Computed values

With HSE06 with spin–orbit coupling, we obtain for electrons as charge carriers in Ag2F7ScZn [#44] a Seebeck coefficient at 600 K (doping 1e+18 per cm³) of -515 μV/K, a Seebeck coefficient at 600 K (doping 1e+19 per cm³) of -319 μV/K and a Seebeck coefficient at 600 K (doping 1e+20 per cm³) of -140 μV/K. Calculations on electrons as charge carriers in titanium disulphide (TiS2) [#166] with r²SCAN with spin–orbit coupling (remark: The undoped crystal's own electrons and holes change the coefficient by 10 μV/K or more up to 10¹⁹ per cm³ at 300 K, up to 10²⁰ at 600 K and up to 10²⁰ at 900 K, and the second set's often at heavier doping and lower temperature too. Those values, of which some even have their sign reversed, hang on the gap, and on giving electrons and holes the same relaxation time. r2SCAN usually makes a gap too narrow. HSE06 gives these bands a gap of 0.61 eV) yield a Seebeck coefficient at 600 K (doping 1e+18 per cm³) of 80 μV/K, a Seebeck coefficient at 600 K (doping 1e+19 per cm³) of 36 μV/K, a Seebeck coefficient at 600 K (doping 1e+20 per cm³) of -218 μV/K and a Seebeck coefficient at 600 K (doping 1e+21 per cm³) of -134 μV/K.